Calculated properties

formula & case & method & remark & BDE at 0 K [eV] \\
\hline
the gas-phase dissociation TaCl5(py) → TaCl5 + pyridine & py: pyridine & B2GP-PLYP-D3(BJ)//ωB97X-D3(BJ) & not checked against measurements & 1.41 \\
the gas-phase dissociation TeCl(NCO) → TeCl + NCO & - & B2GP-PLYP-D3(BJ)//ωB97X-D3(BJ) & not checked against measurements & 2.57 \\
removal of H$_{2}$O from gaseous GaCl$_{3}$(OH$_{2}$) to leave GaCl$_{3}$ & - & B2GP-PLYP-D3(BJ)//ωB97X-D3(BJ) & not checked against measurements & 0.80 \\
gas-phase dissociation BMeI2 → BI2 + CH3 & - & ωB97M-V//ωB97X-D3(BJ) & not checked against measurements & 4.48 \\
the gas-phase dissociation MoF5(SMe) → MoF5 + SMe & - & PBE0-D3(BJ)//ωB97X-D3(BJ) & not checked against measurements & 1.32 \\
gas-phase dissociation InMe3(PH3) → InMe2(PH3) + CH3 & - & B2GP-PLYP-D3(BJ)//ωB97X-D3(BJ) & not checked against measurements & 2.73 \\
gas-phase dissociation Rh(C5Me5)(CO)2 → Rh(CO)2 + C5Me5 & - & r2SCAN-D4//ωB97X-D3(BJ) & not checked against measurements & 3.63 \\
gas-phase dissociation GeCl2(OMe2) → GeCl2 + Me2O & - & r2SCAN-D4//ωB97X-D3(BJ) & not checked against measurements & 0.68 \\
cleavage of the Sn(GeH$_{3}$)Cl$_{2}$–Cl bond in gas-phase Sn(GeH$_{3}$)Cl$_{3}$ & - & ωB97M-V//ωB97X-D3(BJ) & not checked against measurements & 3.69 \\
removal of C$_{2}$H$_{4}$ from gaseous Rh(C$_{2}$H$_{4}$)$_{2}$ to leave Rh(C$_{2}$H$_{4}$) & - & B2GP-PLYP-D3(BJ)//ωB97X-D3(BJ) & not checked against measurements & 1.55 \\
dissociation of gaseous SrF into Sr and F atoms & - & B2GP-PLYP-D3(BJ)//ωB97X-D3(BJ) & not checked against measurements & 5.48 \\
gas-phase dissociation AlH(nPr) → Al(nPr) + H & - & ωB97M-V//ωB97X-D3(BJ) & not checked against measurements & 1.90 \\
gas-phase dissociation ZnEt(NHMe) → Zn(NHMe) + C2H5 & - & PBE0-D3(BJ)//ωB97X-D3(BJ) & not checked against measurements & 2.84 \\
gas-phase dissociation Hf(NMe2)2(OMe) → Hf(NMe2)2 + OCH3 & - & PBE0-D3(BJ)//ωB97X-D3(BJ) & not checked against measurements & 4.90 \\
the gas-phase dissociation WH5 → WH4 + H & - & CCSD(T)//ωB97X-D3(BJ) & not checked against measurements & 2.37 \\
removal of OH from gaseous VO(OH) to leave VO & - & r2SCAN-D4//ωB97X-D3(BJ) & not checked against measurements & 4.25 \\